DFT results

[DD-RSH-CAM] hafnium zirconium oxide (HfZrO4) (P-1, #2), interstitial phosphorus, chemically ordered alloy: distance from the P atom to its nearest neighbour, O (charge +5) = 1.60 Å, distance from the P atom to its nearest neighbour, O (charge +3) = 1.56 Å, distance from the P atom to its nearest neighbour, O (charge +1) = 1.66 Å, distance from the P atom to its nearest neighbour, O (charge -1) = 1.72 Å, distance from the P atom to its nearest neighbour, Zr (charge -3) = 2.46 Å
[r2SCAN ΔSCF on r2SCAN+rVV10 geometries] uncovered (110) face of tungsten, C atom (in C5H5; bonded to H and 2 C, and to W of the surface; C-C 1.47 to 1.48 Å, C-surface W 2.37 Å; one of 2 alike) of the adsorbed product of the step RuCp2 → Ru(C5H5)* + C5H5*, surface concentration Γ = 0.88 nm⁻² (remark: not checked against measurements; the product may have lower forms): core-level C 1s binding-energy shift (relative to C bonded to H, 2 C and Ru in gaseous RuCp2, after adding the adsorbate-free surface's work function) = -1.00 eV, initial-state part of the C 1s shift (relative to C bonded to H, 2 C and Ru in gaseous RuCp2, after adding the adsorbate-free surface's work function) = 1.58 eV, final-state (screening) part of the C 1s shift (relative to C bonded to H, 2 C and Ru in gaseous RuCp2, after adding the adsorbate-free surface's work function) = -2.58 eV